Simulation summary

vdW-DF3-opt2 gives irarsite (IrAsS) (space group P213) a formation energy of -0.62 eV per atom. r2SCAN gives TmScF₆ (space group P6̄) a formation energy of -4.35 eV per atom. PBE predicts that ZnSiN2 (space group I-42d) has a formation energy of -0.75 eV per atom. r2SCAN gives Rb₂Pt₃O₈ (space group C2/m) a formation energy of -0.89 eV per atom. r²SCAN+U gives BeCo(SeO₃)₂ (space group C2) a formation energy of -1.35 eV per atom. r2SCAN gives KMgP (space group P6̄m2) a formation energy of -0.64 eV per atom. PBE predicts that Ti₅NbCo₂ (space group P4̄m2) has a formation energy of -0.14 eV per atom. r2SCAN predicts that RuZnGe (space group Fdd2) has a formation energy of -0.20 eV per atom. r²SCAN+rVV10 predicts that CsSbTeSe (space group Pm) has a formation energy of -0.70 eV per atom. r2SCAN predicts that AgRhF₆ (space group P1̄) has a formation energy of -1.59 eV per atom. r²SCAN+rVV10 gives Cs2MgSnPo4 (space group I-42m) a formation energy of -0.77 eV per atom. PBE predicts that TaOs (space group P4/nmm) has a formation energy of -0.22 eV per atom.